NbCu (P2/m) by r2SCAN → DOS within ~0.2 eV of E<sub>F</sub> 0.830 states/eV per atom